| formula | space group | method | remark | mixing energy relative to TiMo3Ge8 and TiW3Ge8 in the Pm structure [meV atom⁻¹] |
|---|---|---|---|---|
| TiMo2WGe8 | Pm | PBE+rVV10L | doubtful: it includes the strain energy of another functional's geometry | -0.462 |